Computed values

crystal & space group & theory & spectral width of the hyperbolic regime [eV] & average interband dielectric loss factor ε″ over the 800–2500 nm band \\
\hline
Cu2Au2Zn3 & R-3m & r2SCAN meta-GGA & 0.00 & 16 \\
Y2Cu7Zn3 & P2/m & r2SCAN meta-GGA & 0.00 & 38 \\
La$_{4}$GeTe$_{2}$Se & P2/m & r2SCAN+rVV10 & 0.00 & 6.3 \\
Mg3RhIr2In3 & P-62m & r2SCAN meta-GGA & 0.00 & 26 \\
calcium iron gold nitride (Ca$_{2}$FeAuN) & P4/mmm & r2SCAN meta-GGA & 0.00 & 10 \\
intermetallic Ca$_{2}$MgCu & Cmcm & r2SCAN meta-GGA & 0.00 & 32 \\
CaYIrAg & P4mm & r2SCAN meta-GGA & 0.00 & 29 \\
intermetallic Y$_{2}$AuIn & P4/mmm & r2SCAN meta-GGA & 0.00 & 23 \\